First-principles data

Task: estimate the r2SCAN and r2SCAN+rVV10 result for BaAu$_{2}$SiSeS$_{3}$ (space group P1) (remark: signs depend on the cell's orientation).
Answer: electro-optic coefficient r$_{23}$ -0.21 pm/V, electro-optic coefficient r$_{13}$ 0.20 pm/V, electro-optic coefficient r$_{52}$ -0.18 pm/V, electro-optic coefficient r$_{61}$ 0.10 pm/V, electro-optic coefficient r$_{22}$ 0.09 pm/V and electro-optic coefficient r$_{11}$ -0.03 pm/V

Task: estimate the r2SCAN and r2SCAN+rVV10 result for magnesium mercury sulfide (MgHg$_{2}$S$_{3}$) (space group Cmc2$_{1}$) (remark: signs depend on the cell's orientation).
Answer: electro-optic coefficient r$_{33}$ -9.70 pm/V, electro-optic coefficient r$_{23}$ 5.58 pm/V, electro-optic coefficient r$_{42}$ 4.11 pm/V, electro-optic coefficient r$_{51}$ 3.68 pm/V and electro-optic coefficient r$_{13}$ 3.39 pm/V